{"compound": "first transition state in the aqueous cleavage of the Ga-O bond of Ga(OH)2(H2O)-OIn(OH)2(H2O) (a cluster model of an oxide of In, Ga, Zn or Sn, such as IGZO or ITO) by HCl", "system": "3 further explicit waters, etchant at 1 mol/L, its parts already together, a path on which the metal first binds the new group; at this point: Ga-Cl forms", "method": "ωB97M-V/SMD//B3LYP-D4", "remark": "the vibrations don't confirm a saddle", "Ga-O Wiberg bond order (bond to the leaving group)": 0.51, "IAO charge on the central Ga atom [e]": 1.32, "charge of the departing O atom in the intrinsic atomic orbital basis [e]": -0.85, "bond order (Wiberg) of the nascent Ga–Cl bond": 0.13}
{"compound": "second intermediate in the aqueous cleavage of the Ga-O bond of Ga(OH)2(H2O)-OGa(OH)2(H2O) (a cluster model of Ga2O3) by HO2⁻ (keeping its O-O bond)", "system": "3 further explicit waters, etchant at 1 mol/L, a path on which the metal first binds the new group; at this point: with the bond whole and a new group other than water on the metal", "method": "ωB97M-V/SMD//B3LYP-D4", "Ga-O Wiberg bond order (bond to the leaving group)": 0.69, "IAO charge on the central Ga atom [e]": 1.32, "charge of the departing O atom in the intrinsic atomic orbital basis [e]": -1.00}